Computed values

When an O atom (bonded to 3 In and 1 Ga at 1.94 to 2.24 Å) in amorphous InGaZnO4 (cooled at 3 K/ps) (defect-free, quenched sample 4) is calculated with HSE06 on r2SCAN geometries (remark: such values missed their lab check; a learned potential made the glass), the ¹⁷O C_Q is 1.39 MHz.